Computed values

| compound | symmetry | case | method | remark | kink formation energy Ek [meV] | average distance between independent, thermally generated kinks as estimated at 25 °C [nm] | average distance between independent, thermally generated kinks as estimated at 200 °C [nm] | average distance between independent, thermally generated kinks as estimated at 400 °C [nm] |
|---|---|---|---|---|---|---|---|---|
| Mo | Im-3m | kink in the step along [1-11] on the (110) surface, unreconstructed, from the vicinal (13 11 -4) and (11 7 -2) surfaces with kinks 9.0 and 7.2 Å apart and terraces 9.2 and 8.6 Å wide, mean of its two sorts of kink | LDA on rescaled PBEsol geometries | the same calculation in r2SCAN+rVV10 missed its lab check | 311 | 24000 | 280 | 29 |